{"formula": "Al3Fe2", "sg": "#139", "xc": "r2SCAN", "calculated VBM–CBM gap [eV]": 0.00}
{"formula": "PbPoSr3Te3", "sg": "#221", "xc": "r²SCAN+rVV10", "calculated VBM–CBM gap [eV]": 1.60}
{"formula": "BF6P", "sg": "#19", "xc": "r²SCAN+rVV10", "volume per atom [Å³/atom]": 13.9}
{"formula": "Ag3O", "sg": "#164", "xc": "r2SCAN", "remark": "the magnetic order is undecided", "maximum local magnetic moment [Bohr magnetons]": 0.26, "μ_0M_s [T]": 0.06, "abs(P(EF)) [%]": 65, "energetic preference for ferromagnetism over the lowest-lying alternative ordering [meV per magnetic atom]": -0.2}
{"formula": "NiAs-type MnO", "xc": "r²SCAN+U", "G [GPa]": 51, "elastic modulus (E) [GPa]": 138, "lab value": "MnO (cubic, Fm-3m): Young's modulus 173 GPa (polycrystal, 293 K); MnO (manganosite, Fm-3m): shear modulus 68.7 GPa (single crystal, 298 K, Hill average from single-crystal moduli)"}
{"formula": "CrRu7Si8", "sg": "R3", "xc": "r2SCAN", "ρ [g/cm3]": 7.87, "decomposition energy (negative if stable) [meV/atom]": -11, "atomisation energy per atom [eV/atom]": 5.93, "density of states at the Fermi energy [per eV per atom]": 0.25}
{"formula": "CsHgS", "sg": "#65", "xc": "r2SCAN", "net magnetization [μ_B/atom]": 0.00}
{"formula": "O6OsPb2Sc", "sg": "#146", "xc": "r2SCAN", "ρ [g/cm3]": 7.36, "decomposition energy (negative if stable) [meV/atom]": 48, "atomisation energy per atom [eV/atom]": 5.34}
{"formula": "Al2Mo2ScTi3", "sg": "#115", "xc": "PBEsol", "G [GPa]": 50.5, "elastic modulus (E) [GPa]": 136}
{"formula": "BaO6Re2Sr", "sg": "#225", "case": "(110) face", "xc": "r2SCAN", "surface energy [J/m²]": 1.48}
{"formula": "Ti3Mn2", "sg": "I4/mmm", "case": "(001) surface", "xc": "r²SCAN+rVV10", "work function [eV]": 3.66}
{"formula": "BiCoSi2", "sg": "#147", "xc": "r²SCAN+rVV10", "ρ [g/cm3]": 7.21, "decomposition energy (negative if stable) [meV/atom]": 46, "atomisation energy per atom [eV/atom]": 4.56, "density of states at the Fermi energy [per eV per atom]": 0.24}
{"formula": "AsCdK4Sb", "sg": "#160", "case": "(11-20) face", "xc": "r2SCAN", "surface energy [J/m²]": 0.29}
{"formula": "Sc5MgSi", "sg": "C2/c", "xc": "r2SCAN", "remark": "the magnetic order is undecided", "net magnetization [μ_B/atom]": 0.00}
{"formula": "AlHf3N5", "sg": "#11", "xc": "r2SCAN", "volume per atom [Å³/atom]": 12.4}
{"formula": "Bi2Te5V", "sg": "#6", "xc": "r²SCAN+rVV10", "remark": "the magnetic order is undecided", "maximum local magnetic moment [Bohr magnetons]": 2.58, "μ_0M_s [T]": 0.14, "energetic preference for ferromagnetism over the lowest-lying alternative ordering [meV per magnetic atom]": 1}
{"formula": "eta-CNb4Ni2", "xc": "r2SCAN", "G [GPa]": 97, "elastic modulus (E) [GPa]": 254}
{"formula": "Mn3Ni", "sg": "#139", "xc": "r2SCAN", "G [GPa]": 70, "elastic modulus (E) [GPa]": 174}
{"formula": "MgZn2P2", "sg": "P-3m1", "xc": "the RPA on the volume (on r²SCAN's orbitals)", "RPA atomic volume [Å³/atom]": 17.37}
{"formula": "C2HfZr3", "sg": "#38", "xc": "r2SCAN", "calculated VBM–CBM gap [eV]": 0.00}
{"formula": "AlLaO4Sr", "sg": "#107", "xc": "HSE06", "calculated minimum vertical gap between the valence and conduction bands [eV]": 4.77}
{"formula": "LiCrO2", "sg": "R-3m", "xc": "r²SCAN+U", "volume per atom [Å³/atom]": 8.8}
{"formula": "InMoO3", "sg": "#2", "xc": "r²SCAN+U", "calculated VBM–CBM gap [eV]": 1.43}
{"formula": "AsCaCr", "sg": "#129", "xc": "r2SCAN", "maximum local magnetic moment [Bohr magnetons]": 3.62, "μ_0M_s [T]": 0.00, "abs(P(EF)) [%]": 0.00, "energetic preference for ferromagnetism over the lowest-lying alternative ordering [meV per magnetic atom]": -535}